First-principles data

| compound | system | functional | remark | result |
|---|---|---|---|---|
| α-cristobalite SiO₂(101) bearing 4.9 single silanols per nm² plus 2.5 added HF per nm² | one impact of a neutral 50 eV Ar atom, 0 K slab, normal-incidence trajectory whose line lies 1.30 Å from O 1.1 Å under the top and 0.26 Å from Si 2.1 Å under the top | r2SCAN molecular dynamics | not checked against measurements; one trajectory, not a mean | final kinetic energy of the scattered Ar atom 1.06 eV; reflected Ar energy as a percentage of its incident energy 2.1 %; angle of emergence of the backscattered Ar from the normal 36 °; scattering angle θ of reflected argon (from the direction of incidence) 144 ° |
| GaN(0001), with three Cl for every four top Ga atoms | one impact of a neutral 50 eV Ar atom, incident along the normal, on a line that passes 1.65 Å from Cl 1.8 Å above the top and 1.91 Å from Cl 1.8 Å above the top, slab at 0 K | r2SCAN molecular dynamics | not checked against measurements; the total energy wasn't well conserved; one trajectory, not a mean | final kinetic energy of the scattered Ar atom 2.31 eV; reflected Ar energy as a percentage of its incident energy 4.6 %; kinetic energy of the Cl2 (stretched, or already in pieces) ejected from the front 2.21 eV; rotational and vibrational kinetic energy of the Cl2 (stretched, or already in pieces) ejected from the front (as it comes clear) 1.85 eV |
| adsorbate-free W(110) | one impact of a neutral 50 eV Ar atom, target at 0 K, bombarded at 55° to the normal, line of incidence 1.26 and 1.01 Å from two W atoms in the top surface plane | r2SCAN molecular dynamics | one trajectory, not a mean | final kinetic energy of the scattered Ar atom 38.83 eV; reflected Ar energy as a percentage of its incident energy 77.7 %; angle of emergence of the backscattered Ar from the normal 35 °; scattering angle θ of reflected argon (from the direction of incidence) 91 ° |